DFT results

At the r²SCAN level, BaMgWO5 [#14] shows a density of 6.00 g/cm³ and a cohesive energy of 6.04 eV/atom.
According to r2SCAN+U, Ca2La2Cu3O8 [#139] has a density of 5.98 g/cm³ and an energy above competing phases of 11 meV/atom.
At the r2SCAN+rVV10 level, K8Ti9Te18 [Cm] shows a density of 4.79 g/cm³, an energy above competing phases of 12 meV/atom, a cohesive energy of 3.78 eV/atom and a states at Fermi level of 0.13 per eV per atom.
According to r2SCAN+rVV10, IrMoO5 [#2] has a density of 7.73 g/cm³, an energy above competing phases of 25 meV/atom, a cohesive energy of 5.57 eV/atom and a states at Fermi level of 0.24 per eV per atom.
At the r2SCAN+rVV10 level, Er(OH)Se [Pnma] shows a density of 6.85 g/cm³ and an energy above competing phases of -15 meV/atom.
At the r²SCAN level, InWO3 [Pmc21] shows a density of 7.14 g/cm³, an energy above competing phases of 47 meV/atom, a cohesive energy of 5.62 eV/atom and a states at Fermi level of 0.22 per eV per atom.
At the r²SCAN level, Mg3MnRu3Sb3O20 [#35] shows a density of 5.77 g/cm³, an energy above competing phases of 28 meV/atom and a cohesive energy of 4.80 eV/atom.
According to r2SCAN+rVV10, In2SnO4 [#14] has a density of 6.66 g/cm³, an energy above competing phases of 46 meV/atom and a cohesive energy of 4.62 eV/atom.
When BiNbO4 (phase not stated) is measured, the density is 7.297 g/cm³ (from XRD lattice parameters). According to SCAN, BiNbO4 [Cmc21] has a density of 7.09 g/cm³.
According to r²SCAN, Ni9Ge [#123] has a density of 9.19 g/cm³, an energy above competing phases of 136 meV/atom, a cohesive energy of 4.54 eV/atom and a states at Fermi level of 0.97 per eV per atom.
According to r2SCAN+U+rVV10, GeW2O7 [#4] has a density of 8.45 g/cm³ and an energy above competing phases of 48 meV/atom.
At the PBEsol level, LiNi2B2 [#127] shows a density of 5.91 g/cm³, an energy above competing phases of 83 meV/atom and a states at Fermi level of 0.41 per eV per atom.
At the r2SCAN+U level, Ru2VO5 [Cmcm] shows a density of 5.90 g/cm³, an energy above competing phases of 203 meV/atom and a states at Fermi level of 0.21 per eV per atom.
At the r²SCAN level, Sr9LaNi5O20 [I4] shows a density of 5.76 g/cm³, an energy above competing phases of 27 meV/atom, a cohesive energy of 5.16 eV/atom and a states at Fermi level of 0.24 per eV per atom.
According to r²SCAN, Ca2Fe2TaN5 [#166] has a density of 6.62 g/cm³, an energy above competing phases of 223 meV/atom, a cohesive energy of 5.26 eV/atom and a states at Fermi level of 0.22 per eV per atom.
At the r²SCAN level, SmCo4B [#191] shows a density of 8.78 g/cm³.
At the r²SCAN level, Sc6Co8Ir8Si7 [Fm-3m] shows a density of 10.23 g/cm³, an energy above competing phases of 114 meV/atom, a cohesive energy of 5.97 eV/atom and a states at Fermi level of 0.51 per eV per atom.
According to r2SCAN+rVV10, SiN2O7 [#2] has a density of 2.22 g/cm³, an energy above competing phases of 28 meV/atom and a cohesive energy of 4.47 eV/atom.
At the r²SCAN level, Nd2Tb4O8(O2) [#10] shows a density of 7.97 g/cm³ and an energy above competing phases of 43 meV/atom.
At the r2SCAN+rVV10 level, Zn3O2Se [P21] (no spin) shows a density of 5.56 g/cm³ and a cohesive energy of 3.54 eV/atom.
According to r2SCAN+rVV10, Zn2SnO3(CO3) [#2] has a density of 5.47 g/cm³, an energy above competing phases of 77 meV/atom and a cohesive energy of 4.82 eV/atom.
When MgSiO3 (Pbcn) is measured, the density is 3.1 g/cm³ (protoenstatite, theoretical density). According to SCAN, protoenstatite (magnesium metasilicate) has a density of 3.14 g/cm³.
According to r²SCAN, Mn2Fe2AlB4 [#71] has a density of 6.05 g/cm³, an energy above competing phases of 61 meV/atom, a cohesive energy of 5.23 eV/atom and a states at Fermi level of 0.37 per eV per atom.
At the r²SCAN level, ABW-type CsFeSiO4 shows a density of 3.85 g/cm³, an energy above competing phases of -28 meV/atom and a cohesive energy of 5.44 eV/atom.
At the r2SCAN+rVV10 level, CsRbPbSn [#15] shows a density of 4.92 g/cm³, an energy above competing phases of 26 meV/atom and a cohesive energy of 2.42 eV/atom.
According to r²SCAN, Ta4Si [P4/mcc] has a density of 14.36 g/cm³, an energy above competing phases of 342 meV/atom, a cohesive energy of 7.34 eV/atom and a states at Fermi level of 0.77 per eV per atom.
At the r²SCAN level, Ta20B13 [#140] (NM calculation) shows a density of 14.88 g/cm³, a cohesive energy of 7.96 eV/atom and a states at Fermi level of 0.293 per eV per atom.
According to r²SCAN, Cu2TiO4 [P-1] has a density of 5.26 g/cm³, an energy above competing phases of 93 meV/atom and a cohesive energy of 5.18 eV/atom.
At the r²SCAN level, BaMn3S4 [#28] shows a density of 3.53 g/cm³ and a cohesive energy of 4.35 eV/atom.
At the r2SCAN+rVV10 level, LaBiO2 [#166] shows a density of 7.54 g/cm³, an energy above competing phases of 155 meV/atom, a cohesive energy of 5.60 eV/atom and a states at Fermi level of 0.14 per eV per atom.
Experimentally, BrF5 (Cmc21) has a density of 3.09 g/cm³ (212 K). According to r2SCAN+rVV10, bromine pentafluoride [#2] has a density of 3.49 g/cm³, an energy above competing phases of -116 meV/atom and a cohesive energy of 2.02 eV/atom.
According to r²SCAN, Lu4O5 [#108] has a density of 9.31 g/cm³, an energy above competing phases of 48 meV/atom and a cohesive energy of 7.03 eV/atom.